First-principles data

## ordered Mo0.5W0.5S2, 2D slab, ε_biax = +6% in plane
DFT (PBEsol) results
CBM depth below vacuum: 4.93 eV

## ordered Hf0.5Zr0.5O2, 2D slab, uniaxial strain of +1% in the sheet plane, transverse to the shortest primitive vector
HSE06@PBE results
CBM depth below vacuum: 2.53 eV

## GeSb2Se2Te2, 2D slab, ε_biax = -1.5% in plane
TPSS results
remark: doubtful
CBM depth below vacuum: 5.08 eV

## MoSSe, sheet
HSE06@PBE results
CBM depth below vacuum: 3.68 eV

## Sc2SeTe2, 2D slab
DFT (PBEsol) results
remark: doubtful
CBM depth below vacuum: 4.78 eV

## SnGePCl, 2D slab, ε_biax = +1.5% in plane
DFT (PBEsol) results
CBM depth below vacuum: 4.43 eV

## PtTiS3Se, 2D slab, in the unit cell of SnPtS3Se
HSE03 results
remark: doubtful
CBM depth below vacuum: 5.30 eV

## GaTe, sheet
DFT (PBE) results
CBM depth below vacuum: 3.88 eV

## BiSbSe2Te, 2D slab, +4% uniaxial strain along the shortest lattice vector, other dimensions fixed
HSE06 hybrid DFT results
remark: doubtful
CBM depth below vacuum: 4.93 eV

## ZrNBr, sheet, on the lattice of ZrNCl
HSE06@PBE results
CBM depth below vacuum: 3.98 eV

## ScSbSe2Te, 2D slab
MS2 results
remark: doubtful
CBM depth below vacuum: 4.06 eV

## ordered In0.5Ga0.5Se, 2D slab
PBE+D3 results
CBM depth below vacuum: 4.28 eV

## HfSe3, 2D slab
DFT (PBEsol) results
CBM depth below vacuum: 5.01 eV

## Sb2OS2, sheet, +4.8% uniaxial strain in its plane, at right angles to a shortest lattice vector, other dimensions held
DFT-LDA results
CBM depth below vacuum: 3.72 eV

## Sb2Te3, 2D slab
DFT (PBE) results
CBM depth below vacuum: 4.18 eV

## PtSnS2Se2, 2D slab, uniaxial strain of +1% in the sheet plane, transverse to the shortest primitive vector
rev-vdW-DF2 results
remark: doubtful
CBM depth below vacuum: 4.64 eV